Within HSE06 hybrid DFT, rhombohedral RhCo3Te4Br4 (R3m) (remark: doubtful: it includes the strain energy of another functional's geometry) is found to have a ΔH_mix relative to CoTeBr (R3m) and RhTeBr (R3m) of 4.030 meV per atom.